crystal	symmetry	case	theory	computed electronic band gap [eV]
Na2HOCl	P21/m	-	HSE06	5.66
trigonal Pd2Tl3	P-3m1	under biaxial strain of -2.4% in the (10-10) plane, other dimensions fixed	PBEsol	0.00